According to r²SCAN, an O atom (bonded to 1 In and 2 Ga; 2.56 Å from the defect) at an O vacancy holding one H (charge -1; as H on metal; the missing O was bonded to 3 In; nearest metals In at 1.6 Å, In at 2.1 Å, Ga at 3.1 Å, In at 3.5 Å and In at 3.6 Å) in amorphous In-Ga mixed oxide with a molar In-to-Ga ratio of 1:1 (remark: not checked against measurements; a learned potential made the glass; it may ionize in a larger cell; metals trap two of the electrons, and in HSE06 such forms are almost never as stable as charge +1; without the cell's charged background, about 0.2 eV higher per unit of positive charge; with the core hole its sign may differ) has an initial-state O 1s binding energy relative to the average for oxygen in the defect-free film of 0.35 eV and an O 1s binding energy shift in the initial-state approximation, relative to the same atom without the defect of -0.03 eV. At the r²SCAN level, an O atom (bonded to 1 In, 1 Ga and 1 Zn; 3.66 Å from the defect) at interstitial H (charge -1; as a hydroxyl; nearest metals Ga at 2.4 Å, Zn at 2.6 Å, In at 2.8 Å, Zn at 3.3 Å and Zn at 3.4 Å) in amorphous InGaZnO4 of low density (4.75 g/cm³) (remark: not checked against measurements; a learned potential made the glass; metals trap two of the electrons, and in HSE06 such forms are almost never as stable as charge +1; includes a lasting rearrangement of the glass; without the cell's charged background, about 0.2 eV higher per unit of positive charge; with the core hole its sign may differ) shows an initial-state O 1s binding energy relative to the average for oxygen in the defect-free film of -0.21 eV and an O 1s binding energy shift in the initial-state approximation, relative to the same atom without the defect of 0.02 eV. According to r²SCAN, an O atom (bonded to 3 In and 1 Ga; 2.48 Å from the defect) at interstitial H (charge -1; as H on metal; nearest metals Ga at 1.8 Å, In at 1.8 Å, Zn at 2.9 Å, In at 3.0 Å and In at 3.3 Å) in amorphous In-Ga-Zn oxide (In:Ga:Zn = 3:1:2) (remark: not checked against measurements; a learned potential made the glass; usually not the lowest form at this charge; without the cell's charged background, about 0.2 eV higher per unit of positive charge; with the core hole its sign may differ) has an initial-state O 1s binding energy relative to the average for oxygen in the defect-free film of 0.05 eV and an O 1s binding energy shift in the initial-state approximation, relative to the same atom without the defect of -0.20 eV. At the r²SCAN level, an O atom (bonded to 1 In, 1 Ga and 1 Zn; 3.94 Å from the defect) at interstitial H (charge -1; as a hydroxyl; nearest metals Zn at 2.3 Å, Zn at 2.4 Å, Ga at 2.5 Å, In at 2.7 Å and In at 3.0 Å) in amorphous mixed oxide of indium, gallium and zinc in the atomic proportions 1:2:1 (remark: not checked against measurements; a learned potential made the glass; metals trap two of the electrons, and in HSE06 such forms are almost never as stable as charge +1; without the cell's charged background, about 0.2 eV higher per unit of positive charge; with the core hole its sign may differ) shows an initial-state O 1s binding energy relative to the average for oxygen in the defect-free film of -0.83 eV and an O 1s binding energy shift in the initial-state approximation, relative to the same atom without the defect of -0.02 eV. According to r²SCAN, an O atom (bonded to 1 Ga and 3 Zn; 3.03 Å from the defect) at interstitial H (charge -1; as a hydroxyl; nearest metals Zn at 2.4 Å, Zn at 2.4 Å, In at 2.6 Å, Zn at 2.7 Å and Zn at 2.7 Å) in amorphous mixed oxide of indium, gallium and zinc in the atomic proportions 1:3:6 (remark: not checked against measurements; a learned potential made the glass; metals trap two of the electrons, and in HSE06 such forms are almost never as stable as charge +1; without the cell's charged background, about 0.2 eV higher per unit of positive charge; with the core hole its sign may differ) has an initial-state O 1s binding energy relative to the average for oxygen in the defect-free film of 0.04 eV and an O 1s binding energy shift in the initial-state approximation, relative to the same atom without the defect of -0.17 eV. According to r²SCAN, an O atom (bonded to 3 Ga; 2.88 Å from the defect) at interstitial H (charge +1; as a hydroxyl; nearest metals Ga at 2.4 Å, Ga at 2.5 Å, In at 2.7 Å, Ga at 2.8 Å and Ga at 3.0 Å) in amorphous In-Ga mixed oxide with a molar In-to-Ga ratio of 1:5 (remark: not checked against measurements; a learned potential made the glass; without the cell's charged background, about 0.2 eV higher per unit of positive charge; with the core hole its sign may differ) has an initial-state O 1s binding energy relative to the average for oxygen in the defect-free film of -0.02 eV and an O 1s binding energy shift in the initial-state approximation, relative to the same atom without the defect of 0.16 eV. At the r²SCAN level, an O atom (bonded to 2 Ga and 1 Zn; 3.93 Å from the defect) at interstitial H (charge -1; as H on metal; nearest metals Ga at 1.7 Å, Ga at 2.0 Å, Ga at 2.2 Å, Ga at 2.7 Å and Ga at 2.9 Å) in amorphous Ga-Zn oxide (Ga:Zn = 5:1) (remark: not checked against measurements; a learned potential made the glass; usually not the lowest form at this charge; without the cell's charged background, about 0.2 eV higher per unit of positive charge; with the core hole its sign may differ) shows an initial-state O 1s binding energy relative to the average for oxygen in the defect-free film of -0.33 eV and an O 1s binding energy shift in the initial-state approximation, relative to the same atom without the defect of 0.03 eV. At the r²SCAN level, an O atom (bonded to 2 In and 1 Zn; 3.12 Å from the defect) at an O vacancy (charge +2; the missing O was bonded to 3 In; nearest metals In at 2.2 Å, In at 2.2 Å, In at 2.8 Å, In at 3.3 Å and In at 3.6 Å) in amorphous In-Zn mixed oxide with a molar In-to-Zn ratio of 2:1 (remark: not checked against measurements; a learned potential made the glass; includes a lasting rearrangement of the glass; without the cell's charged background, about 0.2 eV higher per unit of positive charge; with the core hole its sign may differ) shows an initial-state O 1s binding energy relative to the average for oxygen in the defect-free film of 0.14 eV and an O 1s binding energy shift in the initial-state approximation, relative to the same atom without the defect of -0.02 eV.